How well do first-principles methods describe CrI3 (P3112)?

### Density
| source | value | notes |
|---|---|---|
| PBE+D3(BJ) | 5.457 g/cm³ | calculated |
| experiment | 5.36 g/cm³ | X-ray |

### Net moment
| source | value | notes |
|---|---|---|
| LDA | 0.75 μB/atom | calculated |
| PBE+D3(BJ) | 0.75 μB/atom | calculated |
| experiment | 0.775 μB | saturation moment per atom |